With DFT-r2SCAN, we obtain for an In atom (with a share of the trapped electrons; neighbours O at 2.15, 2.16 and 2.35 Å; nearest metal Ga at 2.74 Å; 1.79 Å from the defect) at an O vacancy (charge 0; the missing O was bonded to 1 In and 2 Ga; nearest metals Ga at 1.8 Å, In at 1.8 Å, Ga at 2.8 Å, Ga at 3.3 Å and Zn at 3.3 Å) in amorphous 1:3:2 indium-gallium-zinc oxide (remark: such values missed their lab check, which had only other elements; a learned potential made the glass) a nuclear quadrupole interaction constant C_Q(¹¹⁵In) of 307 MHz and a ηQ of 0.70. With r²SCAN on HSE06 geometries, we obtain for a Be substitutional on C in 4H-SiC (4H polytype, charge -1, spin 1/2, on the quasi-cubic site of C, about Cs symmetry, nucleus: Si with 4 C at 1.88 to 1.90 Å, 4.76 Å from the atom with the most spin, mean of 2 alike) (remark: rough, as it's sensitive to the k-mesh; the isotropic part lacks core polarization) an isotropic hyperfine constant a(²⁹Si) of -5.95 MHz and a b(²⁹Si) (A∥ = a + 2b) of -2.72 MHz. Calculations on γ-InSe (R3m) with Br on 2% of the Se sites (3.4×10²⁰ cm⁻³) (bulk layered crystal, periodic array of neutral dopants, site beside 3 In (in its layer's upper half, along z), at the undoped r2SCAN+rVV10 lattice, site symmetry 3m, no spin-orbit coupling) with r²SCAN on r²SCAN+rVV10 geometries (remark: not checked against measurements; another form is close in energy, and other methods may prefer it; the sampled k-points may miss some valleys) yield an EF − EC (undoped host with the same number of electrons in jellium) of 0.724 eV. Calculations on a complex of interstitial H and a S substitutional on O in α-quartz SiO2 (net spin 1 μB at charge 0 and 0 μB at charge -1, in a metastable form at charge 0) with DFT-HSE06 (remark: one charge is never the lowest (negative U)) yield a mass-weighted displacement ΔQ between charge states 0 and -1 of 5.76 amu^½ Å and a ΔR_max between charge states 0 and -1 of 0.58 Å. With DFT-r2SCAN, we obtain for a Ca substitutional on Pt in PtAl2 (space group Fm-3m) (rich limits set by the pure elements or spontaneous vacancies, ignoring other compounds) (remark: not checked against measurements) a heat of solution of bulk calcium at the Pt-rich limit of 3.85 eV and a heat of solution of bulk calcium at the Al-rich limit of 0.95 eV. Calculations on a Ti substitutional on Hf in HfO2 (space group Pca21) (charge +1, spin 1/2, about C1 symmetry, nucleus: O with 2 Hf at 2.13 to 2.26 Å, 1 Ti at 2.14 Å and 1 O at 2.29 Å, with the most spin) with r²SCAN on HSE06 geometries (remark: a lower, rearranged state exists; the electron may be partly the host's own; in a test radical the isotropic part was over 25% off the all-electron value) yield a ¹⁷O isotropic hyperfine coupling constant of -82.9 MHz and an axial component of the ¹⁷O hyperfine tensor, (A∥ − A_iso)/2 of -84.2 MHz. With DFT-r2SCAN, we obtain for vacancy-compensated Sc-doped Pca2₁ HfO2, Sc on 6.25% of cation sites and vacancies on 1.56% of O sites (clamped to the polar phase's (001) plane at -2% biaxial strain, in its own lowest orientation, one quasi-random Hf30Sc2O63 cell) (remark: not checked against measurements) a total energy relative to the ferroelectric orthorhombic (Pca2_1) film of -24.8 meV per formula unit. With transition-state theory on r²SCAN+rVV10, we obtain for a single Mg adatom at a B-type step on Mg(0001) (remark: this method missed its lab check on barriers; only a scale, as the barrier is under 3 kT) a downhill hop rate across the step edge, per path, 250 °C of 1.1e+11 s⁻¹ and a downhill hop rate across the step edge, per path, 400 °C of 2.2e+11 s⁻¹. With PBEsol on rescaled r²SCAN geometries, we obtain for the substitutional Ag-S pair (both on Cu sites) in Cu (space group Fm-3m) (108-site supercell) (remark: the same calculation in r2SCAN missed its lab check on indium's pairs in Cu and Ag) an E_bind for the most energetically favourable geometry found (positive if bound) of 0.019 eV. Calculations on a C atom (in CHO2; bonded to H and 2 O) of reacted HCOOH (split into CHO2 (on La) and H (on O)) on clean h-La2O3(0001) surface (coverage 0.83 per nm²) with r²SCAN ΔSCF on r²SCAN+rVV10 geometries (remark: not checked against measurements; other products may be lower) yield a ΔBE_i(C 1s) vs. gas-phase HCOOH, C bonded to H and 2 O of -0.70 eV. Calculations on HCHO* → HCO* + H* on Rh(100) with RPBE//rev-vdW-DF2 (remark: not checked against measurements) yield a surface reaction energy ΔE, each adsorbate in its own cell of -0.56 eV. With r²SCAN ΔSCF on r²SCAN+rVV10 geometries, we obtain for a C atom (bonded to 3 H and C; one of 4 alike) of intact adsorbed Hf(NEtMe)4 on adsorbate-free Ir (111) facet (coverage 0.63 per nm²) (remark: its lab check passed, but had no case like this; the hole is probably overscreened in this small cell; a charge-transfer final state, so the main line may lie higher) a C 1s core-level binding energy relative to EF (calibrated against one experimental peak) of 284.99 eV. Calculations on substitutional W on Ni sites at the NiAl(110)/O-terminated α-quartz SiO2(0001) coincidence interface (one solute atom per 1.74 nm², matched at 15:8 surface cells, rotated by 30°, SiO2 strained by 2.9% and 0.8%) with DFT-PBEsol (remark: the same calculation in r2SCAN missed its lab check; an idealized interface, with no sites tried inside the SiO2; the partner has distorted; the conductor would break within itself first; the fracture surfaces are metastable; the bare oxygen-rich face may have a lower form) yield an effect of solute on work of separation, per solute atom, Rice-Wang (positive = cohesion-enhancing, negative = embrittling), NiAl-side fracture surface carrying the solute of 0.03 eV. With r²SCAN ΔSCF on r²SCAN+rVV10 geometries, we obtain for a C atom (bonded to 2 O, and to O and Zr of the surface) of intact adsorbed CO2 on hydroxyl-covered monoclinic ZrO2(-111) with a bridging OH density of 4.5 × 10¹⁴ cm⁻² (coverage 0.75 per nm²) (remark: not checked against measurements; a bond of the surface opens; less sure, as electrons probably drifted into a level that the hole pulls down) a C 1s binding energy shift relative to C bonded to 2 O in gas-phase CO2 of -3.23 eV and a core-hole screening part of the C 1s CLS relative to C coordinated to 2 O in an isolated CO2 molecule of -2.93 eV. Calculations on single-layer AgSbP2Se6 with the CuInP2S6 structure (in a form with no polar shift, on its own relaxed lattice) with DFT-PBEsol (remark: not checked against measurements) yield a total energy minus that of the polar form of 34.3 meV per 10-atom cell. Calculations on an O atom (neighbours Ga at 1.81 Å (which has 4 O), Ga at 1.82 Å (4 O), Zn at 2.03 Å (5 O)) in gallium zinc oxide (amorphous, 1 Ga per 1 Zn) (defect-free, quenched sample 5) with LAK ΔSCF on r²SCAN geometries (remark: not checked against measurements; a learned potential made the glass) yield an O 1s XPS binding energy shift vs. the mean over O atoms in the defect-free film of 0.00 eV. Calculations on a single Pt adatom at a close-packed step of Al(100) with r²SCAN+rVV10 yield a shortest distance to an Al atom at the bottom of the step of 2.40 Å and an unsigned Hirshfeld atomic spin moment at the foot of the step of 0.00 Bohr magnetons. With BEEF-vdW on rev-vdW-DF2 geometries, we obtain for an ordered monolayer of the thiol C6H5F9S (R-SH → RS* + H*, R = 1H,1H,2H,2H-perfluorohexyl, H* on a surface anion) on bare rutile SnO2(110) (2.33 molecules per nm², 1 per cell) (remark: not checked against measurements; sensitive to the slab's thickness) a SAM formation energy per molecule vs the unfunctionalized surface and gas-phase precursor (negative if exothermic) of -2.04 eV. With PBEsol ΔSCF on r²SCAN+rVV10 geometries, we obtain for a surface Si atom (bonded to 4 Si; 1.9 Å below the adsorbate-free surface's top heavy atom; one of 2 alike) beside reacted InMe3 (split into CH3In (on Si) and 2 × CH3 (on Si)) on clean silicon (111) surface with its 2×2 adatom–rest-atom reconstruction (coverage 0.65 per nm²) (remark: its lab check passed, but had no case like this; the real surface's full reconstruction is left out; other products may be lower) an EB(Si 2p3/2) (adsorbate-free surface E_vac = 0, calibrated to one experimental line) of 104.03 eV and a silicon 2p3/2 core-electron binding energy shift (ΔCEBE) from the same level in the substrate of -0.19 eV. Calculations on the reaction 5 MoH2Cp2(g) + Si3H8(g) → Mo5Si3(s) + 10 CpH(g) + 4 H2(g) with CCSD(T) with measured sublimation enthalpies and rev-vdW-DF2's formation energy of the solid yield a reaction enthalpy ΔH at T = 298 K of -4.44 eV. Calculations on the etch step *NH2 + *NH → *N + NH3(g) (NH3 forming from NH2 and a neighbouring NH; once the site has reacted with 3 HBr) on clean (100) surface of TiN (1.16 nm² cell) with r²SCAN+rVV10 (remark: not checked against measurements; a higher saddle may lie on the way; its electronic state is in doubt; the initial surface may have a lower form; the reference surface relaxed to a lower form; the saddle covers only a later part of the step) yield an overall activation barrier including product desorption (maximum energy increase from any state to a subsequent one) of 1.23 eV. With DFT-PBEsol, we obtain for diffusion of the pair of substitutional B and a vacancy on Si sites along the Σ11 (113)[1-10] symmetric tilt grain boundary in fluorite NiSi2 (remark: not checked against measurements) a defect segregation energy with respect to bulk NiSi2 (negative = bound) of -1.05 eV. Calculations on BCl3(g) + Si(CH3)3(N(CH3)2)(g) → BCl2N(CH3)2(g) + SiCl(CH3)3(g) with ωB97X-D3(BJ) yield an entropy of activation at 298 K and 1 bar (singlet pathway, from separated reactants) of -215.8 J/(mol K) and a vibrational zero-point component of Δ‡H on the singlet PES referenced to the separated reactants of 12.3 kJ/mol. With r²SCAN on HSE06 geometries, we obtain for Ir on Ga's site in β-Ga2O3 (space group C2/m) (charge +2, spin 1, on the Ga site with 6 O at a mean 2.00 Å, about Cs symmetry, nucleus: O with 2 Ga at 1.90 to 2.03 Å and 1 Ir at 1.94 Å, 1.94 Å from the atom with the most spin, mean of 2 alike) (remark: in a test radical the isotropic part was over 25% off the all-electron value) a ¹⁷O isotropic hyperfine coupling constant of -13.4 MHz and an axial component of the ¹⁷O hyperfine tensor, (A∥ − A_iso)/2 of -13.7 MHz.